Computed values

r²SCAN on HSE06 geometries run on β-silicon nitride, pair made of a missing N atom and the H interstitial, charge +1, spin 1/2, on the N site with 3 Si at a mean 1.73 Å, about Cs symmetry, nucleus: N with 3 Si at 1.71 to 1.74 Å, 3.8 Å from the atom with the most spin, mean of 2 alike (remark: this charge is never the stable one; in a test radical the isotropic part was over 25% off the all-electron value) finished: isotropic ¹⁴N hyperfine coupling a = 8.51 MHz, axial ¹⁴N hyperfine coupling b (A∥ = a + 2b) = 1.34 MHz
r²SCAN on HSE06 geometries run on wurtzite GaN (P63mc), O on N's site next to interstitial F, charge +1, spin 1/2, about C1 symmetry, nucleus: N with 4 Ga at 1.93 to 1.96 Å, 2.77 Å from the atom with the most spin (remark: this charge is never the stable one; in a test radical the isotropic part was over 25% off the all-electron value) finished: isotropic ¹⁴N hyperfine coupling a = 14.1 MHz, axial ¹⁴N hyperfine coupling b (A∥ = a + 2b) = 4.35 MHz